Relaxed structures from a DFT study of a free-standing 0.64 nm diameter [110] nanowire of ScAl (Pm-3m); 8 atoms per repeat

They can include metastable forms, forms that only their symmetry keeps from distorting, and reference structures, such as a clean host or a free molecule. Many lattices were held, and may come from another functional.

A wire (4 Al and 4 Sc atoms), relaxed in PBEsol:
8
Lattice="4.7708 0 0 0 16.6 0 0 -8.3 14.376" pbc="T F F"
Sc 2.385 2.97 4.865
Sc 0 5.33 4.865
Al 0 3.144 6.525
Al 2.385 5.156 6.525
Sc 2.385 2.468 7.991
Sc 0 5.832 7.991
Al 0 3.389 9.371
Al 2.385 4.911 9.371

A wire (4 Al and 4 Sc atoms), relaxed in r2SCAN:
8
Lattice="4.7708 0 0 0 16.6 0 0 -8.3 14.376" pbc="T F F"
Sc 2.385 2.959 4.825
Sc 0 5.341 4.825
Al 0 3.159 6.524
Al 2.385 5.141 6.524
Sc 2.385 2.441 8.016
Sc 0 5.859 8.016
Al 0 3.394 9.387
Al 2.385 4.906 9.387

A wire (4 Al and 4 Sc atoms, spin-polarized), relaxed in r2SCAN:
8
Lattice="4.7708 0 0 0 16.6 0 0 -8.3 14.376" pbc="T F F"
Sc 2.4 2.999 4.768
Sc 4.756 5.301 4.768
Al 0.008 3.236 6.56
Al 2.377 5.064 6.559
Sc 2.391 2.435 8.033
Sc 4.765 5.865 8.033
Al 4.767 3.394 9.391
Al 2.389 4.906 9.391
